First-principles data

1. NiMg2O4 (Imma, #74), gold incorporated on the nickel sublattice (AuNi), substitution level 1/8: DFT-PBEsol (remark: doubtful: the moment doesn't fit the electron count, so bands are partly filled on this k-mesh) calculated gap between filled and empty levels 0.000 eV
2. AlSc5N6 (Cmmm, #65), neutral interstitial lithium atom (Li_i), calculated in a cell of 24 atoms: DFT-PBEsol calculated gap between filled and empty levels 0.000 eV, calculated widest gap near the Fermi level 0.226 eV
3. InGeTe3 (P-31m, #162), bismuth incorporated on the tellurium sublattice (BiTe), 16.7% Bi doping: HSE06+D3(BJ) calculated gap between filled and empty levels 0.000 eV
4. LaGaSe2 (C2), neutral Se-on-Ga antisite, 32-atom cell: DFT-PBEsol calculated gap between filled and empty levels 0.000 eV